First-principles data

formula; symmetry; case; theory; λe-ph
L21 Cu2ZrAl; -; -; linear response in r2SCAN; 0.38
cubic zirconium rhodium silicide (Zr4Rh7Si6); Im-3m, cubic; -; linear response in r2SCAN; 0.39
LaNbSi3; I4mm; -; linear response in PBEsol; 0.74
Nb8Ru; I4/mmm; -; linear response in r2SCAN; 0.71
orthorhombic neodymium ruthenium boride (NdRu2B2); Fddd, orthorhombic; spin-orbit: if heavy; linear response in r2SCAN; 0.48
orthorhombic lithium scandium oxide (LiSc2O3); Immm, orthorhombic; -; linear response in r2SCAN; 0.42
tetragonal aluminum silicide (Al5Si); P4/mmm, tetragonal; spin-orbit: if heavy; linear response in r2SCAN; 0.72
LaNi2Al5; Immm; -; linear response in r2SCAN; 0.25
NiAs-type CuSn; -; -; linear response in r2SCAN; 0.35
beta′-AgZn; Pm-3m, cubic; -; linear response in r2SCAN; 0.40
orthorhombic yttrium zinc sulfide (Y3ZnS2); Immm, orthorhombic; -; linear response in r2SCAN; 0.28
rhombohedral rhodium sulfide (Rh3S8); R-3, rhombohedral; -; linear response in r2SCAN; 0.39
Cu5In; P-62m; -; linear response in r2SCAN; 0.25
cubic ZrAl3; -; spin-orbit: if heavy; linear response in r2SCAN; 0.40
ZrTaC2; P4/mmm; -; linear response in r2SCAN; 0.69
Er3Ni2Ga4; P-6; -; linear response in r2SCAN; 0.40